BaWO3 (Pm-3m)
functional: RPA@r²SCAN
formation energy: -2.5 eV/atom